V_CH complex close to the SiO₂-on-polar-4H-SiC interface, 3.8 Å from the SiO₂/4H-SiC(0001) Si-face interface (interface 1), on the 4H-SiC side by DFT-HSE06 (remark: one site in one model; this method missed its lab check) → transition level above valence band of 4H-SiC (+3/+1) 0.60 eV, transition level above valence band of 4H-SiC (+1/0) 1.91 eV